Compound & Symmetry & Functional & Result & lab value \\
\hline
lithium calcium gallium nitride (LiCaGaN2) & P2_1/c & r2SCAN & B0 115 GPa & - \\
niobium gold nitride (Nb2AuN) & Cmcm & r2SCAN & worst-axis resistivity scaling figure of merit ρ0 × λ 47.7 ×10⁻¹⁶ Ω m² & - \\
CaSc3Fe & Pm-3m & r2SCAN & ε″ (interband, 3 eV) 9.8; ε″ (interband, 5 eV) 4.7 & - \\
AgIn2SbTe2 & Cmc21 & r2SCAN shifted to the HSE06 gap+SOC & na(589 nm) 3.80; real part of the refractive index for E ∥ b at 589 nm 3.05; refractive index along the c axis at 589 nm 3.40 & - \\
NpIBrF & R3m & r2SCAN+rVV10 & unsigned quadrupole coupling constant (QCC) of Br 21.0 MHz; Br NQR frequency ν_NQR (highest line) 10.5 MHz; EFG Vzz (F) -5.94 ×10²¹ V/m²; asymmetry parameter of the electric field gradient at F 0.00 & - \\
tricalcium divanadate & C2/m & r2SCAN & ρ 3.46 g/cm^3 & Ca3V2O8 (R3c): density 3.177 g/cm³ (X-ray density) \\
CsCl-type YRh & - & r2SCAN & unscreened Drude plasma frequency ħω_p 4.71 eV; energy of the lowest plasmon mode 10.50 eV; negative of the ratio of the real to the imaginary part of the permittivity at 633 nm 0.58; solar absorptance of an opaque sample 40 %; fraction of daylight transmitted by a 10-nm-thick film 48 %; absorptive part ε2 of the interband dielectric function averaged from 800 to 2500 nm 33 & - \\
scandium telluride (Sc8Te) & I4/mmm & r2SCAN & average atomic basin volume of scandium from Bader analysis 20.8 Å^3; average atomic basin volume of tellurium from Bader analysis 39.1 Å^3 & - \\